compound  space group  theory  atomic volume [Å³/atom]
TiAl3  Cmmm  PET-OMAD-S (machine-learned potential)  16